Calculated properties

Compound	Space group	Case	Functional	Result
NaLi$_2$LaBr$_6$	#146	-	HSE06 hybrid DFT	theoretical bandgap energy 5.50 eV
Rb2CuBrCl3	Aea2	-	HSE06 hybrid DFT	theoretical smallest valence-to-conduction band separation at the same k-point 2.46 eV
CaPb$_4$Se$_5$	#139	-	r²SCAN+rVV10	hole effective mass m$_h$* in the (001) plane 0.16 mₑ; hole effective mass along the c axis 1.1 mₑ
CdSbO$_2$I	#11	-	r2SCAN meta-GGA	d$_{NN}$(Sb–O) 2.01 Å; d$_{NN}$(Cd–O) 2.28 Å; d$_{NN}$(Cd–I) 3.02 Å
CsVO(PO$_4$)	#19	-	r²SCAN+U	stiffness matrix element C$_{44}$ 16.0 GPa; stiffness matrix element C$_{55}$ 22.1 GPa; stiffness matrix element C$_{66}$ 12.1 GPa
SrZrSb$_2$	#166	-	r²SCAN+rVV10	bulk resistivity times mean free path along the axis where the product is largest 74.7 ×10⁻¹⁶ Ω m²
K$_2$Pd$_3$Tl	#166	-	r2SCAN meta-GGA	Pd-4d N(E$_F$) per eV per Pd atom 0.15; Tl-6s N(E$_F$) per eV per Tl atom 0.060; Tl-6p N(E$_F$) per eV per Tl atom 0.58
Fe$_3$B$_7$O$_{14}$	#9	-	r²SCAN+U	pressure derivative of the band gap -8.9 meV/GPa; theoretical band gap volume deformation potential 1.25 eV; theoretical V(∂E$_g$^dir/∂V) 1.71 eV; d ln M/d ln V 0.04; bulk modulus B 141 GPa
Sc$_2$CoP	#38	-	r2SCAN meta-GGA	main component V$_{zz}$ of the EFG tensor at Co 4.66 ×10²¹ V/m²; Co-site field-gradient asymmetry parameter 0.54; Co quadrupolar coupling magnitude 47.4 MHz; highest pure quadrupole resonance frequency of cobalt 9.84 MHz; main component V$_{zz}$ of the EFG tensor at P -1.99 ×10²¹ V/m²; P-site field-gradient asymmetry parameter 0.17
Mg3PdPt2Ga3	P-62m	-	r2SCAN meta-GGA	d$_{NN}$(Pd–Ga) 2.61 Å; d$_{NN}$(Pt–Ga) 2.61 Å; d$_{NN}$(Mg–Pt) 2.77 Å
K$_2$CdGeSe$_4$	#121	-	r²SCAN+rVV10	average electron effective mass 0.49 mₑ
MgHf	#166	-	r2SCAN meta-GGA	formation energy per atom 0.03 eV per atom
PbMnNpO$_5$	#2	237Np Mössbauer spectrum	r2SCAN meta-GGA	mean isomer shift δ with respect to NpAl$_2$ -57 mm/s
TlFe(AsO4)2	I-4m2	-	r²SCAN+U	m$_n$* parallel to the (001) plane 5.2 mₑ; m$_e$* along c 3.7 mₑ
C$_9$H$_{10}$HoNO$_9$	#2	-	r²SCAN+rVV10	electron effective mass at 12° from the c axis 10 mₑ; electron effective mass at 14° from the normal to the ac plane 28 mₑ; effective mass of electrons at an angle of 14° to the crystallographic a axis 33 mₑ
orthorhombic HgBeTe₂	Pna2₁, #33	-	r²SCAN+rVV10	G-modulus 24.5 GPa; E 63.3 GPa; Poisson's ratio 0.29; volumetric mass density 6.97 g cm⁻³; bulk modulus B 51.3 GPa; A^U 0.26
Ca$_3$SiN$_3$H	#15	-	r²SCAN with spin–orbit coupling	r2SCAN band gap with spin-orbit coupling 2.84 eV
Y$_8$SiSe$_4$S$_3$	#166	-	r2SCAN meta-GGA	bulk resistivity times mean free path along the axis where the product is largest 32.0 ×10⁻¹⁶ Ω m²
La$_4$GaGe$_2$	#122	-	r2SCAN meta-GGA	ratio of absorption cross-section to particle volume for a small sphere suspended in water at wavelengths of 400 to 700 nm 18 μm²/μm³; ratio of absorption cross-section to particle volume for a small sphere suspended in water at wavelengths of 700 to 1350 nm 6.2 μm²/μm³
Au2ZnGa	P4/mmm	-	r2SCAN meta-GGA	mean Au Bader volume 20.4 Å3; mean Zn Bader volume 11.7 Å3; mean Ga Bader volume 13.5 Å3
Sc4AsTe3	Cmmm	-	r2SCAN meta-GGA	ratio of absorption cross-section to particle volume for a small sphere suspended in water at wavelengths of 400 to 700 nm 13 μm²/μm³; ratio of absorption cross-section to particle volume for a small sphere suspended in water at wavelengths of 700 to 1350 nm 13 μm²/μm³
Rb$_3$Bi$_2$SbTe$_6$	#12	-	r²SCAN shifted to the HSE06 gap with spin–orbit coupling	theoretical optical absorption onset relative to E$_g$ 0.23 eV; direct absorption edge (α = 10 μm⁻¹) 1.39 eV; α$_{dir}$(589 nm) 29 per μm; ideal solar cell efficiency for a 0.5 μm thick absorber with direct absorption only 23.6 %
PbTe3	P4/nmm	-	r²SCAN+rVV10	incompressibility 48 GPa
CaNi$_4$In$_6$	#121	-	r2SCAN meta-GGA	formation energy per atom -0.30 eV per atom